Task: estimate the HSEsol result for Co substituting for Ni in NiBiAsO5 [P-1] (1 in 4).
Answer: calculated width of the largest electronic gap close to E_F 3.752 eV, calculated gap between the highest occupied and lowest unoccupied levels 3.752 eV, total magnetic moment per cell 9 μB and max. atomic spin moment m_s 2.677 μB

Q: What does hybrid DFT (HSE06) give for HfCoNiZn [F-43m]?
A: The calculated bandgap energy is 0.00 eV.

Task: estimate the DFT (r2SCAN) result for O substituting for S (next to 2 Mo and 1 W) in W2TiMoS8 [Pmm2] (1 in 32) (remark: doubtful: it includes the strain energy of another functional's geometry).
Answer: substitution energy E_sub -1.12 eV

Q: What does HSEsol give for the (311) surface plane of cubic IrSn2 [Fm-3m, no. 225] (9.6 Å film) (remark: doubtful: it includes the strain energy of another functional's geometry)?
A: The γ_surf is 1.45 J/m2.

Task: estimate the r2SCAN+SOC result for a neutral titanium monovacancy (V_Ti) in trigonal TiTaGe [P31m, no. 157] (27-atom cell).
Answer: average DOS within approximately ±0.4 eV of the Fermi level 0.443 states/eV per atom

Q: What does hybrid DFT (HSE06) give for a neutral sulfur monovacancy (V_S) (site 2 of 5) in monoclinic W3MoS5Te3 [Pm, no. 6] (24-atom cell) (remark: doubtful)?
A: The total magnetic moment per cell is 0.500 μB and the max. atomic spin moment m_s is 0.285 μB.

Q: What does HSE12s give for a film with its surfaces parallel to the (001) planes of Mg3PtPd (about 9 Å thick ({110} on the underlying tetragonal axes))?
A: The calculated bandgap energy is 0.00 eV.

Task: estimate the MACE-MPA-0 (machine-learned potential) result for rhombohedral SrPtAl2 [R-3m, no. 166].
Answer: VRH shear modulus G 35.02 GPa, VRH Young's modulus 90.29 GPa, stiffness matrix element C11 174.6 GPa, stiffness matrix element C12 64.77 GPa, stiffness matrix element C13 24.97 GPa and stiffness matrix element C33 101.3 GPa

Q: What does DD-PBE0 give for silicon on the phosphorus site (Si_P) (site 5 of 6) in orthorhombic Ga3Al5P8 [Amm2, no. 38] (1 in 16) (remark: doubtful)?
A: The total magnetic moment per cell is 0.997 μB.

Task: estimate the PET-OMAD-S (machine-learned potential) result for zirconium on the titanium site (Zr_Ti) in tetragonal TiWRu3Co3 [P-4m2, no. 115] (1 in 4).
Answer: substitution energy E_sub 0.33 eV

Task: estimate the DFT-PBEsol result for BaPdSbO6 [P312].
Answer: average DOS within approximately ±0.2 eV of the Fermi level 0.847 states/eV per atom, VRH shear modulus G 34.98 GPa, VRH Young's modulus 93.20 GPa, stiffness matrix element C11 177.7 GPa, stiffness matrix element C12 96.72 GPa and stiffness matrix element C13 56.67 GPa

Q: What does hybrid DFT (HSE06) give for the (100) surface plane of monoclinic Sr2AgAl [P2_1/m, no. 11] (11.9 Å film)?
A: The WF is 2.79 eV.